Relaxed structures from a DFT study of interstitial H near the interface of pseudomorphic Al0.5Ga0.5N on GaN(0001)

They can include metastable forms and reference structures, such as a clean host or a free molecule. Learned potentials proposed many of the starting structures, and made any amorphous part.

A periodic cell (Al80Ga240HN320, net moment 1 μB), relaxed in HSE06:
641
Lattice="12.7344 11.0283 0 -12.7344 11.0283 0 0 0 25.6158" pbc="T T T"
N 0.001 1.839 0.726
N -4.778 4.594 0.681
N -1.591 4.597 0.726
N 1.589 4.594 0.681
N 4.777 4.597 0.726
N -6.37 7.351 0.681
N -3.183 7.354 0.726
N -0.003 7.351 0.682
N 3.185 7.354 0.726
N 6.364 7.351 0.681
N -11.142 10.111 0.726
N -7.962 10.108 0.681
N -4.774 10.111 0.726
N -1.595 10.108 0.681
N 1.593 10.111 0.726
N 4.773 10.109 0.682
N 7.96 10.111 0.726
N 11.14 10.108 0.682
N -9.554 12.865 0.681
N -6.366 12.868 0.726
N -3.186 12.865 0.681
N 0.001 12.868 0.726
N 3.181 12.865 0.681
N 6.368 12.868 0.726
N 9.548 12.865 0.682
N -4.778 15.623 0.681
N -1.591 15.625 0.726
N 1.589 15.622 0.681
N 4.777 15.625 0.726
N -3.182 18.382 0.726
N -0.003 18.38 0.681
N 3.185 18.382 0.726
Ga -3.189 3.674 1.334
Ga 0.004 3.679 1.348
Ga 3.178 3.674 1.334
Ga -4.781 6.43 1.334
Ga -1.588 6.436 1.348
Ga 1.586 6.431 1.334
Ga 4.78 6.436 1.347
Ga -9.547 9.193 1.348
Ga -6.373 9.188 1.334
Ga -3.179 9.193 1.348
Ga -0.006 9.188 1.334
Ga 3.188 9.194 1.348
Ga 6.361 9.188 1.334
Ga 9.555 9.194 1.348
Ga -7.965 11.945 1.334
Ga -1.597 11.945 1.334
Ga 4.77 11.945 1.334
Ga 11.137 11.945 1.334
Ga -11.138 11.95 1.348
Ga -4.771 11.951 1.347
Ga 1.596 11.951 1.348
Ga 7.963 11.951 1.348
Ga -6.363 14.708 1.347
Ga -3.189 14.702 1.334
Ga 0.004 14.708 1.348
Ga 3.178 14.702 1.334
Ga 6.371 14.707 1.348
Ga -4.781 17.459 1.334
Ga -1.588 17.465 1.348
Ga 1.586 17.459 1.334
Ga 4.78 17.464 1.348
Ga -0.006 20.216 1.334
N -3.186 3.675 3.296
N 0.001 3.678 3.303
N 3.181 3.675 3.295
N -4.778 6.432 3.295
N -1.591 6.435 3.304
N 1.589 6.433 3.295
N 4.776 6.435 3.303
N -9.55 9.191 3.303
N -6.37 9.189 3.295
N -3.182 9.192 3.304
N -0.003 9.19 3.296
N 3.185 9.192 3.304
N 6.364 9.19 3.296
N 9.552 9.192 3.304
N -11.142 11.949 3.303
N -7.962 11.946 3.295
N -4.774 11.949 3.303
N -1.594 11.947 3.295
N 1.593 11.949 3.304
N 4.773 11.947 3.296
N 7.96 11.949 3.304
N 11.14 11.946 3.296
N -6.366 14.706 3.303
N -3.186 14.704 3.295
N 0.001 14.706 3.304
N 3.181 14.703 3.296
N 6.368 14.706 3.304
N -4.778 17.461 3.295
N -1.591 17.463 3.304
N 1.589 17.461 3.296
N 4.776 17.463 3.304
N -0.003 20.218 3.296
Ga -0.002 1.838 3.931
Ga -4.775 4.596 3.935
Ga -1.594 4.595 3.931
Ga 1.592 4.596 3.934
Ga 4.774 4.595 3.93
Ga -6.367 7.353 3.934
Ga -3.186 7.352 3.931
Ga 0 7.353 3.934
Ga 3.182 7.352 3.931
Ga 6.367 7.353 3.934
Ga -11.145 10.109 3.931
Ga -7.959 10.11 3.934
Ga -4.777 10.109 3.93
Ga -1.592 10.11 3.934
Ga 1.59 10.109 3.931
Ga 4.776 10.11 3.935
Ga 7.957 10.109 3.931
Ga 11.143 10.11 3.935
Ga -9.551 12.867 3.934
Ga -6.369 12.866 3.93
Ga -3.183 12.867 3.934
Ga -0.002 12.866 3.931
Ga 3.184 12.867 3.935
Ga 6.365 12.866 3.931
Ga 9.551 12.867 3.935
Ga -4.775 15.624 3.934
Ga -1.593 15.623 3.931
Ga 1.592 15.624 3.935
Ga 4.774 15.623 3.931
Ga -3.185 18.38 3.931
Ga 0 18.381 3.935
Ga 3.182 18.38 3.931
N -0.002 1.838 5.89
N -4.776 4.595 5.893
N -1.594 4.595 5.89
N 1.591 4.596 5.892
N 4.774 4.596 5.89
N -6.368 7.352 5.892
N -3.185 7.352 5.891
N -0.001 7.353 5.892
N 3.182 7.353 5.89
N 6.366 7.353 5.892
N -11.144 10.109 5.89
N -7.96 10.109 5.892
N -4.777 10.109 5.89
N -1.593 10.11 5.893
N 1.59 10.109 5.891
N 4.775 10.11 5.893
N 7.958 10.109 5.891
N 11.142 10.11 5.893
N -9.552 12.867 5.891
N -6.368 12.866 5.89
N -3.184 12.867 5.892
N -0.001 12.866 5.891
N 3.183 12.867 5.893
N 6.366 12.866 5.891
N 9.55 12.867 5.893
N -4.776 15.624 5.892
N -1.593 15.624 5.89
N 1.591 15.624 5.893
N 4.774 15.623 5.891
N -3.185 18.381 5.89
N -0.001 18.381 5.893
N 3.182 18.38 5.89
Ga -3.184 3.676 6.525
Ga -0.002 3.676 6.523
Ga 3.183 3.677 6.523
Ga -4.776 6.433 6.525
Ga -1.593 6.433 6.524
Ga 1.591 6.434 6.524
Ga 4.774 6.434 6.524
Ga -9.553 9.19 6.523
Ga -6.368 9.19 6.523
Ga -3.185 9.19 6.525
Ga -0.001 9.191 6.525
Ga 3.182 9.19 6.525
Ga 6.367 9.191 6.525
Ga 9.55 9.19 6.525
Ga -11.144 11.947 6.523
Ga -7.96 11.947 6.523
Ga -4.776 11.947 6.523
Ga -1.593 11.948 6.525
Ga 1.59 11.947 6.525
Ga 4.775 11.948 6.525
Ga 7.958 11.947 6.525
Ga 11.142 11.948 6.525
Ga -6.368 14.705 6.523
Ga -3.184 14.705 6.524
Ga -0.001 14.704 6.525
Ga 3.183 14.705 6.525
Ga 6.366 14.704 6.525
Ga -4.776 17.463 6.524
Ga -1.593 17.462 6.525
Ga 1.591 17.462 6.525
Ga 4.774 17.461 6.524
Ga -0.001 20.219 6.525
N -3.185 3.676 8.482
N -0.003 3.676 8.483
N 3.182 3.677 8.48
N -4.776 6.433 8.482
N -1.594 6.433 8.485
N 1.59 6.435 8.48
N 4.774 6.434 8.483
N -9.553 9.189 8.483
N -6.367 9.189 8.48
N -3.185 9.19 8.485
N -0.001 9.191 8.482
N 3.182 9.19 8.485
N 6.366 9.191 8.483
N 9.55 9.191 8.485
N -11.145 11.947 8.483
N -7.96 11.947 8.48
N -4.776 11.947 8.483
N -1.593 11.948 8.482
N 1.59 11.947 8.485
N 4.774 11.947 8.483
N 7.958 11.947 8.485
N 11.142 11.948 8.483
N -6.368 14.705 8.482
N -3.183 14.704 8.481
N -0.001 14.704 8.485
N 3.183 14.704 8.483
N 6.366 14.704 8.485
N -4.776 17.463 8.481
N -1.593 17.462 8.485
N 1.591 17.461 8.482
N 4.774 17.461 8.484
N 0 20.219 8.483
Ga -0.001 1.838 9.118
Ga -4.776 4.596 9.115
Ga -1.594 4.595 9.118
Ga 1.589 4.597 9.111
Ga 4.773 4.596 9.114
Ga -6.367 7.352 9.115
Ga -3.186 7.352 9.118
Ga -0.001 7.353 9.115
Ga 3.181 7.352 9.118
Ga 6.367 7.353 9.115
Ga -11.144 10.109 9.118
Ga -7.959 10.107 9.111
Ga -4.778 10.109 9.117
Ga -1.593 10.11 9.115
Ga 1.589 10.109 9.118
Ga 4.775 10.11 9.116
Ga 7.957 10.109 9.118
Ga 11.143 10.11 9.116
Ga -9.551 12.867 9.111
Ga -6.369 12.866 9.114
Ga -3.184 12.867 9.115
Ga -0.003 12.866 9.118
Ga 3.183 12.867 9.116
Ga 6.365 12.865 9.118
Ga 9.551 12.867 9.116
Ga -4.774 15.625 9.111
Ga -1.594 15.623 9.118
Ga 1.592 15.624 9.115
Ga 4.773 15.623 9.118
Ga -3.186 18.38 9.118
Ga 0 18.381 9.116
Ga 3.181 18.38 9.117
N -0.002 1.837 11.079
N -4.775 4.596 11.073
N -1.597 4.594 11.078
N 1.587 4.6 11.066
N 4.772 4.595 11.072
N -6.366 7.352 11.072
N -3.188 7.351 11.078
N -0.001 7.355 11.072
N 3.179 7.351 11.078
N 6.368 7.353 11.073
N -11.145 10.109 11.079
N -7.958 10.105 11.066
N -4.78 10.108 11.078
N -1.592 10.111 11.073
N 1.588 10.108 11.079
N 4.776 10.11 11.073
N 7.956 10.108 11.079
N 11.145 10.111 11.073
N -9.55 12.868 11.067
N -6.37 12.865 11.072
N -3.184 12.868 11.072
N -0.004 12.865 11.078
N 3.184 12.867 11.073
N 6.364 12.864 11.079
N 9.552 12.867 11.073
N -4.771 15.627 11.067
N -1.595 15.623 11.078
N 1.593 15.624 11.073
N 4.772 15.621 11.078
N -3.186 18.38 11.078
N 0.001 18.382 11.073
N 3.18 18.378 11.078
Ga -3.188 3.675 11.716
Ga -0.001 3.678 11.704
Ga 3.176 3.678 11.702
Ga -4.779 6.431 11.716
Ga -1.592 6.435 11.705
Ga 1.586 6.433 11.714
Ga 4.776 6.434 11.704
Ga -9.55 9.19 11.704
Ga -6.371 9.187 11.714
Ga -3.184 9.192 11.705
Ga -0.005 9.19 11.716
Ga 3.184 9.191 11.705
Ga 6.364 9.189 11.716
Ga 9.552 9.192 11.705
Ga -7.962 11.941 11.702
Ga -4.776 11.949 11.704
Ga -1.596 11.947 11.716
Ga 1.592 11.948 11.705
Ga 4.772 11.946 11.716
Ga 7.96 11.948 11.705
Ga 11.14 11.947 11.716
Ga -11.139 11.95 11.707
Ga -6.363 14.708 11.693
Ga -3.186 14.704 11.714
Ga 0.001 14.705 11.705
Ga 3.18 14.703 11.716
Ga 6.368 14.705 11.705
Ga -4.778 17.461 11.714
Ga -1.591 17.463 11.705
Ga 1.588 17.46 11.716
Ga 4.776 17.462 11.705
Ga -0.002 20.218 11.716
N -6.32 14.733 13.641
N -3.216 3.658 13.683
N 0.024 3.696 13.659
N 3.13 3.674 13.661
N -4.806 6.414 13.683
N 1.557 6.421 13.683
N -1.563 6.452 13.66
N 4.805 6.451 13.66
N -9.522 9.203 13.66
N -6.396 9.167 13.683
N -3.155 9.208 13.66
N -0.033 9.175 13.683
N 3.213 9.208 13.66
N 6.336 9.174 13.683
N 9.582 9.21 13.66
N -7.989 11.904 13.661
N -1.624 11.931 13.683
N 4.744 11.93 13.684
N 11.114 11.931 13.684
N -11.106 11.969 13.663
N -4.746 11.965 13.66
N 1.621 11.965 13.66
N 7.989 11.965 13.66
N -3.211 14.688 13.683
N 0.03 14.722 13.659
N 3.152 14.686 13.683
N 6.396 14.721 13.66
N -4.804 17.448 13.683
N 1.56 17.442 13.683
N -1.561 17.48 13.66
N 4.805 17.478 13.66
N -0.029 20.203 13.684
Ga 0.006 1.841 14.278
Al -4.778 4.593 14.265
Ga -1.594 4.597 14.278
Al 1.581 4.601 14.261
Ga 4.776 4.592 14.271
Al -6.368 7.348 14.265
Ga -3.183 7.354 14.278
Al -0.005 7.355 14.265
Ga 3.184 7.354 14.278
Al 6.365 7.352 14.265
Ga -11.138 10.114 14.278
Al -7.961 10.099 14.261
Ga -4.775 10.111 14.277
Al -1.596 10.11 14.265
Ga 1.593 10.111 14.278
Al 4.773 10.108 14.265
Ga 7.961 10.111 14.278
Al 11.142 10.11 14.265
Al -9.537 12.875 14.264
Ga -6.37 12.87 14.271
Al -3.186 12.866 14.264
Ga 0.001 12.868 14.278
Al 3.181 12.865 14.265
Ga 6.369 12.867 14.278
Al 9.55 12.866 14.265
Al -4.771 15.627 14.261
Ga -1.588 15.626 14.278
Al 1.59 15.622 14.265
Ga 4.777 15.624 14.278
Ga -3.181 18.384 14.278
Al -0.001 18.381 14.265
Ga 3.184 18.379 14.278
H -7.993 13.766 15.137
N 0.023 1.854 16.238
N -4.809 4.576 16.161
N -1.565 4.612 16.237
N 1.556 4.578 16.16
N -6.4 7.332 16.161
N -0.034 7.334 16.161
N 6.335 7.338 16.162
N -3.156 7.367 16.236
N 3.209 7.374 16.237
N -11.117 10.122 16.238
N -7.992 10.088 16.16
N -4.745 10.122 16.237
N -1.625 10.091 16.162
N 1.618 10.128 16.236
N 4.742 10.092 16.162
N 7.988 10.127 16.236
N 11.109 10.091 16.162
N -9.599 12.839 16.181
N -3.213 12.847 16.162
N 3.15 12.848 16.161
N 9.516 12.848 16.161
N 0.029 12.884 16.236
N 6.395 12.883 16.236
N -4.809 15.605 16.16
N -1.564 15.64 16.236
N 1.558 15.604 16.161
N 4.803 15.64 16.237
N -3.156 18.397 16.237
N -0.034 18.36 16.161
N 3.211 18.396 16.237
N 4.802 4.629 16.253
N -6.325 12.873 16.253
Ga -3.194 3.671 16.805
Al 0.003 3.679 16.801
Ga 3.166 3.677 16.816
Ga -4.785 6.427 16.805
Al -1.587 6.436 16.801
Ga 1.581 6.43 16.805
Al 4.779 6.451 16.806
Al -9.547 9.192 16.801
Ga -6.376 9.183 16.805
Al -3.178 9.191 16.801
Ga -0.01 9.186 16.805
Al 3.186 9.197 16.801
Ga 6.358 9.188 16.805
Al 9.555 9.194 16.801
Al -11.153 11.942 16.808
Ga -7.968 11.933 16.815
Al -4.759 11.943 16.806
Ga -1.599 11.942 16.805
Ga 4.765 11.943 16.805
Ga 11.129 11.942 16.805
Al 1.596 11.952 16.801
Al 7.963 11.951 16.801
Al -6.359 14.71 16.807
Ga -3.194 14.699 16.805
Al 0.004 14.708 16.801
Ga 3.173 14.699 16.805
Al 6.371 14.707 16.801
Ga -4.786 17.457 16.805
Al -1.588 17.464 16.801
Ga 1.581 17.455 16.805
Al 4.779 17.464 16.801
Ga -0.012 20.21 16.805
N 0.033 3.696 18.696
N -1.558 6.453 18.695
N 4.808 6.458 18.7
N -9.518 9.21 18.696
N -3.15 9.209 18.696
N 3.216 9.211 18.696
N 9.584 9.21 18.696
N -11.114 11.965 18.701
N -4.738 11.964 18.7
N 1.625 11.968 18.695
N 7.992 11.968 18.695
N -6.333 14.725 18.699
N 0.033 14.724 18.695
N 6.4 14.724 18.695
N -1.559 17.481 18.695
N 4.808 17.481 18.696
N -3.216 3.658 18.765
N 3.15 3.659 18.771
N -4.808 6.415 18.765
N 1.559 6.416 18.765
N -6.399 9.172 18.765
N -0.032 9.172 18.765
N 6.335 9.174 18.765
N -7.991 11.928 18.77
N -1.623 11.929 18.765
N 4.743 11.93 18.765
N 11.109 11.929 18.765
N -3.216 14.686 18.765
N 3.151 14.687 18.765
N -4.808 17.444 18.765
N 1.559 17.443 18.765
N -0.033 20.199 18.765
Ga 0.005 1.843 19.337
Al -4.782 4.592 19.333
Ga -1.585 4.6 19.334
Al 1.583 4.593 19.337
Ga 4.783 4.603 19.335
Al -6.374 7.348 19.333
Al -0.007 7.349 19.334
Ga -3.176 7.356 19.334
Ga 3.19 7.36 19.337
Al 6.362 7.351 19.335
Ga -11.136 10.112 19.337
Al -7.966 10.104 19.336
Ga -4.767 10.112 19.337
Al -1.598 10.106 19.334
Ga 1.599 10.115 19.334
Al 4.769 10.107 19.334
Ga 7.967 10.115 19.334
Al 11.135 10.106 19.334
Al -9.559 12.862 19.335
Ga -6.357 12.87 19.335
Al -3.188 12.863 19.335
Ga 0.008 12.872 19.334
Al 3.177 12.864 19.333
Ga 6.374 12.872 19.334
Al 9.543 12.863 19.334
Al -4.781 15.621 19.335
Ga -1.584 15.628 19.334
Al 1.585 15.62 19.333
Ga 4.783 15.628 19.334
Ga -3.176 18.386 19.334
Al -0.007 18.377 19.334
Ga 3.191 18.385 19.334
N -4.811 4.575 21.226
N 1.555 4.576 21.228
N -6.403 7.332 21.226
N -0.036 7.332 21.226
N 6.332 7.333 21.227
N -7.995 10.088 21.228
N -1.628 10.089 21.226
N 4.739 10.089 21.226
N 11.107 10.089 21.226
N -9.587 12.846 21.227
N -3.219 12.847 21.227
N 3.148 12.847 21.226
N 9.515 12.847 21.226
N -4.811 15.604 21.227
N 1.556 15.603 21.226
N -0.036 18.36 21.226
N 0.029 1.856 21.297
N -1.562 4.613 21.296
N 4.805 4.614 21.296
N -3.154 7.37 21.296
N 3.212 7.371 21.297
N -11.113 10.126 21.297
N -4.746 10.126 21.297
N 1.621 10.127 21.296
N 7.989 10.127 21.296
N -6.337 12.884 21.296
N 0.03 12.884 21.296
N 6.397 12.884 21.296
N -1.562 15.641 21.296
N 4.805 15.641 21.296
N -3.154 18.398 21.296
N 3.213 18.398 21.296
Ga -3.195 3.671 21.864
Al 0.004 3.68 21.867
Ga 3.173 3.671 21.864
Ga -4.786 6.428 21.864
Al -1.587 6.437 21.866
Ga 1.58 6.428 21.865
Al 4.78 6.437 21.866
Al -9.547 9.193 21.866
Ga -6.378 9.184 21.865
Al -3.179 9.193 21.866
Ga -0.011 9.185 21.864
Al 3.188 9.194 21.866
Ga 6.356 9.185 21.864
Al 9.555 9.194 21.865
Ga -7.97 11.942 21.864
Ga -1.602 11.942 21.864
Ga 4.764 11.942 21.864
Ga 11.131 11.942 21.865
Al -11.139 11.95 21.866
Al -4.77 11.95 21.866
Al 1.596 11.951 21.865
Al 7.963 11.951 21.865
Al -6.363 14.708 21.865
Ga -3.194 14.699 21.865
Al 0.004 14.708 21.865
Ga 3.173 14.699 21.864
Al 6.372 14.708 21.865
Ga -4.786 17.456 21.865
Al -1.587 17.465 21.865
Ga 1.581 17.456 21.864
Al 4.78 17.465 21.865
Ga -0.011 20.213 21.865
N -3.218 3.657 23.823
N 0.034 3.697 23.761
N 3.149 3.657 23.823
N -4.81 6.414 23.823
N 1.557 6.414 23.823
N -1.557 6.454 23.761
N 4.81 6.454 23.761
N -9.516 9.211 23.761
N -6.402 9.171 23.823
N -3.149 9.211 23.761
N -0.034 9.171 23.823
N 3.218 9.211 23.761
N 6.333 9.171 23.823
N 9.585 9.211 23.761
N -7.994 11.928 23.823
N -1.626 11.928 23.823
N 4.741 11.928 23.823
N 11.108 11.928 23.823
N -11.108 11.968 23.761
N -4.741 11.968 23.761
N 1.626 11.968 23.761
N 7.993 11.968 23.761
N -6.333 14.725 23.76
N -3.218 14.685 23.823
N 0.035 14.725 23.761
N 3.149 14.685 23.823
N 6.402 14.725 23.76
N -4.81 17.442 23.823
N 1.557 17.442 23.823
N -1.557 17.482 23.761
N 4.81 17.482 23.761
N -0.035 20.199 23.823
Ga 0.005 1.841 24.39
Al -4.78 4.593 24.398
Ga -1.587 4.599 24.39
Al 1.588 4.593 24.398
Ga 4.78 4.599 24.389
Al -6.371 7.35 24.398
Ga -3.179 7.356 24.389
Al -0.004 7.351 24.398
Ga 3.188 7.356 24.39
Al 6.363 7.351 24.398
Ga -11.138 10.113 24.39
Al -7.963 10.108 24.398
Ga -4.771 10.113 24.39
Al -1.596 10.108 24.398
Ga 1.596 10.113 24.39
Al 4.771 10.108 24.398
Ga 7.964 10.113 24.39
Al 11.138 10.108 24.398
Al -9.555 12.865 24.398
Ga -6.362 12.87 24.389
Al -3.188 12.865 24.398
Ga 0.005 12.87 24.39
Al 3.179 12.865 24.398
Ga 6.372 12.87 24.389
Al 9.546 12.865 24.398
Al -4.78 15.622 24.398
Ga -1.587 15.627 24.39
Al 1.588 15.622 24.398
Ga 4.78 15.627 24.389
Ga -3.179 18.384 24.39
Al -0.004 18.379 24.398
Ga 3.188 18.384 24.39
